{"formula": "vacancy-compensated Be-doped Pca2₁ ZrO2, Be on 3.12% of cation sites and vacancies on 1.56% of O sites", "case": "(111) thin film, +2% epitaxial strain, one Zr31BeO63 SQS supercell, lowest unconstrained path found for ferroelectric switching of 32 f.u.", "xc": "DFT (LDA)", "remark": "not checked against measurements", "transition-state energy for polarization switching, relative to the initial polar state [meV per formula unit]": 11.9}
{"formula": "HfO2 (polar orthorhombic, No. 29) doped with Mg and Ta on 6.25% and 12.5% of the cation sites respectively", "case": "at zero stress, one Hf26Ta4Mg2O64 SQS realization, spatially uniform switching, roles of polar and spacer layers exchanged", "xc": "DFT-PBEsol", "remark": "not checked against measurements", "transition-state energy for polarization switching, relative to the initial polar state [meV per formula unit]": 63.3, "energy difference between the reversed and initial states at fixed dopant positions [meV per formula unit]": 1.7, "½ΔP on switching, c-axis component [μC cm⁻²]": 53.3}
{"formula": "polar o-Hf0.25Zr0.75O2 with 6.25% of the cations replaced by Ti", "case": "zero stress, single Zr23Hf7Ti2O64 SQS, homogeneous polarization switching via Pbcm, O ions crossing the cation planes", "xc": "DFT (LDA)", "remark": "not checked against measurements", "transition-state energy for polarization switching, relative to the initial polar state [meV per formula unit]": 125.5, "energy difference between the reversed and initial states at fixed dopant positions [meV per formula unit]": 0.3, "½ΔP on switching, c-axis component [μC cm⁻²]": 66.9}
{"formula": "vacancy-compensated Er-doped Pca2₁ Hf0.5Zr0.5O2, Er on 6.25% of cation sites and vacancies on 1.56% of O sites", "case": "(001)-oriented film at +2% epitaxial strain, biaxial, one Hf15Zr15Er2O63 special quasirandom structure, uniform switching through the Pbcm phase, oxygen ions passing through the cation planes", "xc": "HSE06 on r²SCAN+rVV10 geometries", "remark": "not checked against measurements", "transition-state energy for polarization switching, relative to the initial polar state [meV per formula unit]": 189.4}
{"formula": "polar Pca2₁ orthorhombic ZrO2", "case": "(101) film, ε_biax = +3%, homogeneous ferroelectric switching with a tetragonal intermediate structure", "xc": "DFT-PBEsol", "remark": "not checked against measurements; the tetragonal structure is distorted", "transition-state energy for polarization switching, relative to the initial polar state [meV per formula unit]": 7.7, "½ΔP on switching, c-axis component [μC cm⁻²]": 42.7}
{"formula": "Mg/Zr co-substituted wurtzite AlN with cation-site fractions of 16.7% Mg and 16.7% Zr", "case": "(0001) thin film, 0% epitaxial strain, one Al32Mg8Zr8N48 SQS supercell, lowest unconstrained path found for ferroelectric switching of 48 f.u.", "xc": "DFT (LDA)", "remark": "not checked against measurements", "transition-state energy for polarization switching, relative to the initial polar state [meV per formula unit]": 61.3}
{"formula": "polar o-ZrO2 with 6.25% of the cations replaced by Ce", "case": "+3% biaxially strained (001) film, disorder represented by a single Zr30Ce2O64 SQS, concerted polarization flip, polar and spacer layers exchanging roles", "xc": "DFT (LDA)", "remark": "not checked against measurements", "transition-state energy for polarization switching, relative to the initial polar state [meV per formula unit]": 12.4, "energy difference between the reversed and initial states at fixed dopant positions [meV per formula unit]": 0.0, "½ΔP on switching, c-axis component [μC cm⁻²]": 43.6}
{"formula": "vacancy-compensated Lu-doped Pca2₁ ZrO2, Lu on 6.25% of cation sites and vacancies on 1.56% of O sites", "case": "0% biaxially strained (111) film, disorder represented by a single Zr30Lu2O63 SQS, concerted polarization flip, polar and spacer layers exchanging roles", "xc": "DFT (LDA)", "remark": "not checked against measurements", "transition-state energy for polarization switching, relative to the initial polar state [meV per formula unit]": 31.4, "energy difference between the reversed and initial states at fixed dopant positions [meV per formula unit]": 14.9, "½ΔP on switching, c-axis component [μC cm⁻²]": 50.9}
{"formula": "vacancy-compensated Y-doped Pca2₁ HfO2, Y on 12.5% of cation sites and vacancies on 3.12% of O sites", "case": "(111) thin film, +2% epitaxial strain, one Hf28Y4O62 SQS supercell, lowest unconstrained path found for ferroelectric switching of 32 f.u.", "xc": "r²SCAN+rVV10", "remark": "not checked against measurements", "transition-state energy for polarization switching, relative to the initial polar state [meV per formula unit]": 30.0}
{"formula": "polar orthorhombic (Pca21) Hf0.5Zr0.5O2 with Ca on 6.25% of the cation sites and compensating vacancies on 3.12% of the O sites", "case": "(111) film at -2% biaxial strain, one quasi-random Hf15Zr15Ca2O62 cell, uniform polarization reversal with the polar and spacer layers swapping roles", "xc": "r²SCAN+rVV10", "remark": "not checked against measurements", "transition-state energy for polarization switching, relative to the initial polar state [meV per formula unit]": 61.7, "energy difference between the reversed and initial states at fixed dopant positions [meV per formula unit]": 52.9, "½ΔP on switching, c-axis component [μC cm⁻²]": 49.3, "spontaneous polarisation normal to the film surface, Ps,⊥ [μC cm⁻²]": 29.3}
{"formula": "polar orthorhombic (Pca21) HfO2 with Er on 6.25% of the cation sites and compensating vacancies on 1.56% of the O sites", "case": "(111) film at 0% biaxial strain, one quasi-random Hf30Er2O63 cell, uniform polarization reversal with the polar and spacer layers swapping roles", "xc": "HSE06 on r²SCAN+rVV10 geometries", "remark": "not checked against measurements", "transition-state energy for polarization switching, relative to the initial polar state [meV per formula unit]": 62.1}
{"formula": "vacancy-compensated La-doped Pca2₁ Hf0.25Zr0.75O2, La on 6.25% of cation sites and vacancies on 1.56% of O sites", "case": "at zero stress, one Zr23Hf7La2O63 SQS realization, spatially uniform switching, roles of polar and spacer layers exchanged", "xc": "DFT (LDA)", "remark": "not checked against measurements", "transition-state energy for polarization switching, relative to the initial polar state [meV per formula unit]": 35.9, "energy difference between the reversed and initial states at fixed dopant positions [meV per formula unit]": 27.5, "½ΔP on switching, c-axis component [μC cm⁻²]": 48.5}
{"formula": "polar orthorhombic (Pca21) HfO2 with Eu on 6.25% of the cation sites and compensating vacancies on 1.56% of the O sites", "case": "stress-free, one quasi-random Hf30Eu2O63 cell, lowest unconstrained path found for polarization reversal in 32 formula units", "xc": "DFT (LDA)", "remark": "not checked against measurements", "transition-state energy for polarization switching, relative to the initial polar state [meV per formula unit]": 47.4}
{"formula": "HfO2 (polar orthorhombic, No. 29) doped with Y and V on 9.38% and 9.38% of the cation sites respectively", "case": "fully relaxed, one Hf26Y3V3O64 SQS, uniform switching through the tetragonal P4_2/nmc structure", "xc": "DFT-r2SCAN", "remark": "not checked against measurements", "transition-state energy for polarization switching, relative to the initial polar state [meV per formula unit]": 51.3, "energy difference between the reversed and initial states at fixed dopant positions [meV per formula unit]": 10.1, "½ΔP on switching, c-axis component [μC cm⁻²]": 35.6}
{"formula": "polar orthorhombic (Pca21) HfO2 with Al on 3.12% of the cation sites, Y on 3.12% of the cation sites and compensating vacancies on 1.56% of the O sites", "case": "stress-free, one quasi-random Hf30AlYO63 cell, uniform polarization reversal with oxygen crossing the cation planes, through Pbcm", "xc": "DFT (LDA)", "remark": "not checked against measurements", "transition-state energy for polarization switching, relative to the initial polar state [meV per formula unit]": 143.7, "energy difference between the reversed and initial states at fixed dopant positions [meV per formula unit]": -0.7, "½ΔP on switching, c-axis component [μC cm⁻²]": 69.5}
{"formula": "polar orthorhombic (Pca21) HfO2 with Mg on 3.12% of the cation sites and Nb on 6.25% of the cation sites", "case": "stress-free, one quasi-random Hf29Nb2MgO64 cell, uniform polarization reversal with oxygen crossing the cation planes, through Pbcm", "xc": "DFT-r2SCAN", "remark": "not checked against measurements", "transition-state energy for polarization switching, relative to the initial polar state [meV per formula unit]": 171.5, "energy difference between the reversed and initial states at fixed dopant positions [meV per formula unit]": -1.9, "½ΔP on switching, c-axis component [μC cm⁻²]": 70.0}